Computed values

An As-on-Ga antisite defect paired with a Be atom occupying a Ga lattice site in cubic GaAs (charge +1, Cs symmetry) was studied in DFT (r2SCAN), where its mean Be–As distance over 4 neighbors of the defect Be atom in a 64-site cell with one k-point equals 2.296 Å and its total magnetic moment (spin contribution) equals 0 μB.